Simulation summary

When CsNaTiBr6 in P312 is calculated with r2SCAN+rVV10, the effective mass of holes in the a–b plane is 15 mₑ and the effective hole mass along the crystallographic c axis is 28 mₑ.

We ran DFT-r2SCAN on GaNi2RuSc4 in R-3m and found that its 4s orbital population per Ga atom (occupied states) is 1.3, its barycentre of the filled part of the Ga 4s band referenced to the Fermi energy is -6.68 eV, its 4p orbital population per Ga atom (occupied states) is 2.8 and its barycentre of the filled part of the Ga 4p band referenced to the Fermi energy is -2.33 eV.

We ran DFT-r2SCAN on Pd3YZn9 in C2/m and found that its real part of the dielectric constant at a wavelength of 633 nm is -13 and its Im(ε) at 633 nm is 11.

We ran r2SCAN+U shifted to the HSE06 gap on IrMnO6Zn in P-31c and found that its refractive index for 589 nm light polarised normal to the c axis is 3.99 and its refractive index for 589 nm light polarised parallel to the c-axis is 3.43.